Formula  Symmetry  Functional  Result
CaMg2Cu  P4/nmm  DFT (r2SCAN)  formation energy per atom -0.1 eV atom⁻¹
Ti2MnRh  P4/mmm  DFT (r2SCAN)  electric field gradient V_zz at Ti -0.09 ×10²¹ V/m²; η_Q(Ti) 0.00; Ti quadrupolar coupling magnitude 0.519 MHz; highest zero-field quadrupole resonance frequency of the Ti nuclei 0.111 MHz; electric field gradient V_zz at Mn 2.34 ×10²¹ V/m²; η_Q(Mn) 0.00
cubic PtCuAgIn  F-43m  DFT (r2SCAN)  single-crystal elastic constant C11 143 GPa; single-crystal elastic constant C12 145 GPa; single-crystal elastic constant C44 61.8 GPa
triclinic S4Br2O15  P1  r2SCAN+SOC  spin-orbit-induced spin splitting in the valence band 4 meV; energy separation of the spin-split conduction bands 4 meV
monoclinic Ba2Bi2CuZnF14  C2/c  r2SCAN shifted to the HSE06 gap  direct-transition absorption onset at α = 1 × 10⁴ cm⁻¹ 7.17 eV; calculated absorption onset energy minus bandgap 2.35 eV; direct-transition absorption onset at α = 10 × 10⁴ cm⁻¹ 8.37 eV; direct optical absorption coefficient α at λ = 589 nm 0.00 per μm; ideal solar cell efficiency for a 0.5 μm thick absorber with direct absorption only 0.0 %
tetragonal ScPd2Sb  I4/mmm  DFT (r2SCAN)  DOS at E_F with SOC 0.19 per eV per atom
LuAgPb  P-62m  DFT (r2SCAN)  mean Bader charge on lutetium atoms 1.58 e; mean Bader charge on silver atoms -0.45 e; mean Bader charge on lead atoms -1.13 e
Zn2MnCl6  C2/c  r2SCAN+U+rVV10  number of 3d electrons per zinc atom in filled states 10; VBM-referenced center of mass of the occupied Zn 3d partial DOS -5.54 eV; number of 3d electrons per manganese atom in filled states 5.2; VBM-referenced center of mass of the occupied Mn 3d partial DOS -2.67 eV; number of 3p electrons per chlorine atom in filled states 5.6; VBM-referenced center of mass of the occupied Cl 3p partial DOS -2.19 eV
trigonal Ba3YRh2O9  P-3m1  hybrid DFT (HSE06)  max abs(m) in Rh atomic spheres 0.86 μB; max abs(m) in O atomic spheres 0.23 μB
orthorhombic MgPdTe  Pnma  DFT (r2SCAN)  density of states at the Fermi energy 0.021 per eV per atom
FeZn2  Cmcm  DFT (r2SCAN)  reflectance at 450 nm 51 %; reflectance at 550 nm 55 %; reflectance at 633 nm 57 %; reflectance at 650 nm 58 %
rhombohedral Ti6GeN  R-3m  DFT (r2SCAN)  CIELAB lightness 82; CIELAB a* -5; b* value 6; CIELAB chroma C* 8